{"compound": "wurtzite GaN", "space_group": "P63mc", "system": "Fe on Ga's site next to Li on Ga's site, charge -2, spin 5/2, about Cs symmetry, nucleus: Ga with 4 N at 1.88 to 1.98 Å, 3.15 Å from the atom with the most spin, mean of 2 alike", "method": "PBEsol on HSE06 geometries", "CQ(⁶⁹Ga) [MHz]": -23.1, "integrated spin magnetization in the atom's Voronoi volume [electrons]": 0.011}